We ran DFT (r2SCAN) on the (101) face of TaFeGe (Pnma) and found that its electron work function is 4.33 eV.
When the (11-24) face of TiVB4 (P6/mmm) is calculated with DFT (r2SCAN), the electron work function is 4.52 eV.
When the (105) face of Cu2Ag3 (P4/nmm) is calculated with DFT (r2SCAN), the electron work function is 4.51 eV.
We ran DFT (r2SCAN) on the (10-10) face of Sc2SbTe (P6_3/mmc) and found that its electron work function is 3.89 eV.
When the (20-1) surface of ScHf6N (C2/c) is calculated with DFT (r2SCAN), the electron work function is 4.36 eV.
When the (113) face of Hf2PdSb3 (P-4m2) is calculated with DFT (PBEsol), the electron work function is 4.41 eV.
When the (101) surface of Y2Ga (Pnma) is calculated with r2SCAN+rVV10, the electron work function is 3.30 eV.
We ran DFT (r2SCAN) on the (001) face of Zr8O3N (P2/m) and found that its electron work function is 3.85 eV.
When the (110) face of Sc5GeTe4 (I4/m) is calculated with DFT (r2SCAN), the electron work function is 3.29 eV.
We ran DFT (r2SCAN) on the (100) face of VCo4Ga3 (I4/mmm) and found that its electron work function is 4.74 eV.
We ran DFT (r2SCAN) on the (110) face of ordered Mg0.5Cd0.5Ag (Fm-3m) and found that its electron work function is 4.28 eV.
When the (112) face of Th2Tl (I4/mcm) is calculated with DFT (r2SCAN), the electron work function is 3.40 eV.
When the (001) face of Dy2CO (C2/c) is calculated with DFT (r2SCAN), the electron work function is 2.87 eV.
We ran DFT (r2SCAN) on the (311) face of Sc2RuIr (Fm-3m) and found that its electron work function is 3.51 eV.
We ran DFT (PBEsol) on the (130) face of LaAg4Ga2 (Cmmm) and found that its electron work function is 3.98 eV.
We ran r2SCAN+rVV10 on the (31-1) face of Nb2CuSi2 (C2/m) and found that its electron work function is 4.50 eV.
When the (301) surface of Y2MgGa2 (P4/mbm) is calculated with DFT (PBEsol), the electron work function is 3.60 eV.
We ran DFT (r2SCAN) on the (111) face of Ti2ZnIn (P4/mmm) and found that its electron work function is 4.27 eV.
We ran DFT (r2SCAN) on the (10-11) face of ZrMn6Ga2Sn4 (P6/mmm) and found that its electron work function is 4.37 eV.
We ran DFT (r2SCAN) on the (131) face of YNiSi2 (Cmcm) (spin polarisation off) and found that its electron work function is 4.04 eV.
When the (210) face of ordered Mg2In2.5Al0.5 (P4/m) is calculated with DFT (r2SCAN), the electron work function is 3.94 eV.
When the (111) face of Sr3Sn5 (Cmcm) is calculated with DFT (r2SCAN), the electron work function is 2.93 eV.
We ran DFT (r2SCAN) on the (101) face of BaMg4Ag (Pmma) and found that its electron work function is 2.82 eV.
We ran DFT (r2SCAN) on the (130) surface of Nb3BeC (Cmcm) and found that its electron work function is 4.38 eV.